{"compound": "bare noncrystalline HfO2", "system": "reaction [C6H5N]H* + Ru(EtCp)2 → [C6H5N]Ru(EtCp)* + EtCpH (Ru(EtCp)2 = bis(ethylcyclopentadienyl)ruthenium) at a full inhibitor layer of aniline (bound by aniline → C6H6N* + H*; 1.7 per nm²), 1.19 nm² cell, gas at 10 Pa", "method": "transition-state theory on ωB97M-V//r2SCAN+rVV10", "remark": "not checked against measurements; crowded by its periodic images; one patch of a glass that a learned potential made; with estimated vibrations", "Arrhenius activation energy for reaction from the adsorbed state (250 °C) [eV]": 3.85, "log10 of the first-order rate constant for reaction of the adsorbed species, in s⁻¹, at 250 °C": -23.2}